Simulation summary

[LAK + Landauer transport] Al at the symmetric tilt GB in hcp Ru with boundary plane (10-13) and tilt axis [1-210], sitting substitutionally on Ru positions, solute excess counted as 2.25 solute atoms per nm² (remark: the same calculation in r2SCAN missed its lab check on pure metals' clean boundaries; may not be converged): additional specific resistance due to the solute = 0.161 fΩ m², area-specific resistance = 0.479 fΩ m², average probability of electron reflection = 45.8 %, ballistic Landauer conductance per unit area = 0.9558 ×10¹⁵ S/m²
[r2SCAN meta-GGA] (311) twin grain boundary in MnP-structured NiSi: shortest nickel-nickel distance = 2.40 Å, nearest-neighbor Ni-Si distance (shortest) = 2.17 Å, shortest silicon-silicon distance = 2.42 Å
[r2SCAN+rVV10] otherwise H-covered Si(001)-2×1, reaction PH3(g) → PH2* + H* (dissociative adsorption) at the two atoms of one dimer (bare Si and bare Si), 2.36 nm² cell (remark: not checked against measurements): E_ads before reaction (negative = bound) = -1.09 eV, reaction energy relative to the separated reactants = -2.50 eV
[HSE06 hybrid DFT] ordered Hf0.5Zr0.5O2 in #7, C–vacancy defect pair (C_O–V_O), polar orthorhombic phase, Hf and Zr in alternate (001) planes, charge -1, spin 1/2, on the O site with 1 Hf and 2 Zr at a mean 2.11 Å and the O site with 2 Hf and 2 Zr at a mean 2.19 Å, about C1 symmetry, nucleus: O with 2 Zr at 2.13 to 2.18 Å and 2 Hf at 2.13 to 2.28 Å, 2.18 Å from the atom with the most spin (remark: this charge is never the stable one): isotropic hyperfine parameter a for ¹⁷O = -17.8 MHz, anisotropic ¹⁷O hyperfine coupling constant b (A∥ = a + 2b) = -2.22 MHz, quadrupolar coupling constant χ of oxygen-17 = -1.18 MHz, η_Q = 0.78, integrated spin magnetization in the atom's Voronoi volume = 0.017 electrons, spin-up minus spin-down s occupation in the atom's PAW sphere = 0.002 electrons